Computed values

## amorphous phase of InGaZnO4 (3 K/ps quench), O atom (of those within 4 Å) whose 1s level changes most at an O vacancy holding one H (charge +1)
LAK on r2SCAN geometries results
remark: such values missed their lab check; a learned potential made the glass; some sites include a lasting rearrangement of the glass
mean magnitude of the ¹⁷O quadrupolar coupling constant C_Q over 21 sites: 3.40 MHz
min abs(C_Q) of ¹⁷O over 21 sites: 1.74 MHz
maximum magnitude of the ¹⁷O quadrupolar coupling constant C_Q over 21 sites: 5.87 MHz
¹⁷O C_Q magnitude std. dev. (1σ, 21 sites): 1.12 MHz
average magnitude of C_Q = e²qQ/h for ¹⁷O over the 3 sites with a bonding environment of 2 In and 1 Ga: 3.49 MHz
average magnitude of C_Q = e²qQ/h for ¹⁷O over the 3 sites with a bonding environment of 1 In and 2 Ga: 4.70 MHz